Simulation summary

Q: What does DFT (PBEsol) give for an intermetallic NiPt(11-20) slab [P-6m2] (6.7 Å film)?
A: The mean distance to the nearest neighbour is 2.469 Å, the distance between the film's outermost nuclei is 5.229 Å and the shortest distance between two atoms is 2.385 Å.

Task: estimate the DFT (PBEsol) result for a Cu dopant on a Ni site (CuNi) in NiPdGeSi [Pmc2<sub>1</sub>] (1 in 8).
Answer: substitution energy 1.10 eV

Q: What does DFT-LDA give for a 2D slab of SnGeBi<sub>2</sub>Sb<sub>2</sub>Se<sub>8</sub>?
A: The formation energy is -0.23 eV/atom.

Q: What does DFT (PBEsol) give for a thin film exposing the (110) face of GaN (gallium(III) nitride) (about 11 Å thick, with B for the outermost Ga)?
A: The ionization energy is 6.25 eV.

Q: What does r2SCAN+D3(BJ) give for a diamond-cubic germanium(001) slab [Fd-3m] (8.5 Å film, hydrogen-capped)?
A: The ionization energy is 4.95 eV.

Task: estimate the DFT-LDA result for Cl substituting for S (site 4 of 4) in Mo3ReS8 [Pmm2] (12.5% Cl) (remark: doubtful: the average over energy may be far from the value at the Fermi level itself, and can even change the other way).
Answer: density of states within about 0.4 eV of the Fermi level 0.437 states/eV per atom

Q: What does HSE06@PBE give for a 2D slab of Bi<sub>2</sub>Sb<sub>2</sub>Se<sub>3</sub>Te<sub>3</sub>?
A: The calculated widest gap near the Fermi level is 0.768 eV and the calculated gap between filled and empty levels is 0.768 eV.

Task: estimate the DFT (PBE) result for a B2 nickel monoaluminide(110) slab [Pm-3m] (6.0 Å film) (remark: doubtful: the k-mesh, or the interpolation on it, may be too coarse).
Answer: density of states within about 0.2 eV of the Fermi level 0.463 states/eV per atom

Task: estimate the PBE+D3(BJ) result for Sb<sub>4</sub>Se<sub>5</sub>S [Pmn2<sub>1</sub>].
Answer: volume 26.0 Å³/atom

Q: What does DFT (PBEsol) give for a neutral S vacancy (VS) (next to 1 Ga and 3 Li) in LiGaS<sub>2</sub> (lithium gallium sulfide) [P3m1] (36-atom cell)?
A: The mean outward shift of the defect site's first shell of neighbours is -0.131 Å and the largest shift of a host atom is 0.541 Å.

Task: estimate the LAK result for the (11-20) surface of Na3Cl2Br [P-6m2] (8.0 Å film) (remark: doubtful: it includes the strain energy of another functional's geometry).
Answer: surface energy 0.31 J/m2

Task: estimate the LAK result for a neutral Si vacancy (VSi) (site 1 of 2) in SiO<sub>2</sub> (silicon dioxide) [P-1] (36-atom cell, O-rich) (remark: doubtful: it includes the strain energy of another functional's geometry).
Answer: formation energy 7.32 eV

Task: estimate the PBE+D3(BJ) result for a sheet of In3GaSe4 [Pm] (2 layers).
Answer: mean distance to the nearest neighbour 2.589 Å, height between the outermost atoms 13.61 Å and mean spacing of the layers 8.245 Å

Q: What does DFT (PBEsol) give for RuB2 [Pmmn]?
A: The density of states within about 0.4 eV of the Fermi level is 0.239 states/eV per atom.

Q: What does DFT (PBE) give for Hf3Sb [P63/mmc]?
A: The volume is 21.6 Å³/atom.

Task: estimate the DFT (PBEsol) result for Ba substituting for Th in ThRu$_2$ [I4$_1$/amd] (25% Ba-doped, under +1% (001) epitaxial strain) (remark: doubtful: the average over energy may be far from the value at the Fermi level itself, and can even change the other way).
Answer: density of states within about 0.4 eV of the Fermi level 1.256 states/eV per atom